Calculated properties

formula, symmetry, case, functional, remark, result
(1 0 0)-oriented germanium-III surface, -, H-terminated 5.9 Å slab, rMS-RPBEl, -, IP 5.11 eV
tetragonal La₄Cu₃Bi₈, P4̄m2, "neutral vacancy on the Cu sublattice (V(Cu)) (site 2 of 3), supercell of 30 atoms", r2SCAN, -, DOS near E_F (about ±0.4 eV) 0.402 states/eV per atom
rhombohedral Pb₂ZrTiO₆ (PZT 50/50), R3m, "Ta-on-Ti substitution (Ta(Ti)), substituted fraction x = 1/4", r2SCAN+rVV10+SOC, -, substitution energy 1.31 eV
(0 0 1)-oriented β-lithium aluminium hydride surface, -, 10.4-Å-thick slab, HSEsol, -, calculated E_g^dir 5.310 eV
Ta3W4N7, P-6m2, "Sn substituting for W (site 1 of 2), 25% Sn", PBEsol, -, DOS near E_F (about ±0.4 eV) 0.299 states/eV per atom
monoclinic Sr₃CuPtO₆, C2/c, "Cr-on-Pt substitution (Cr(Pt)), substituted fraction x = 1/4", r2SCAN, not the ground state, substitution energy -4.02 eV
trigonal LiBa₃Ru₂O₉, P3̄m1, "neutral vacancy on the Ba sublattice (V(Ba)) (site 1 of 2), 30-atom cell, μ_i = μ_i(pure element)", MACE-MPA-0 (machine-learned potential), -, formation enthalpy 7.23 eV
(0 1 0)-oriented monoclinic Zr₂TiC₂ surface, C2/m, 4.7-Å-thick slab, HSE06, -, workfunction 3.49 eV